{"formula": "BiSb5Se2Te7", "sg": "No. 156", "case": "neutral vacancy on the Sb sublattice (VSb) (site 5 of 5), 45-atom supercell", "xc": "rVV10", "calculated max. energy gap near EF [eV]": 0.241, "calculated energy of the lowest unoccupied state relative to the highest occupied state [eV]": 0.000}
{"formula": "Zn2Au2Ti", "sg": "No. 63", "case": "(1 1 0)-oriented surface, 8.2 Å thick", "xc": "PET-OMAD-S (machine-learned potential)", "surface energy [J/m2]": 1.5}
{"formula": "HfTaGe", "sg": "I4/mmm", "case": "(100) surface, 7.7 Å film", "xc": "SOGGA", "E_vac − EF [eV]": 4.2}
{"formula": "Bi2Pb2S3Po2", "sg": "No. 164", "case": "neutral Po self-interstitial (Po_i), 36-atom supercell, referenced to the pure elements", "xc": "BEEF-vdW", "remark": "doubtful: it includes the strain energy of another functional's geometry", "formation enthalpy [eV]": 1.7}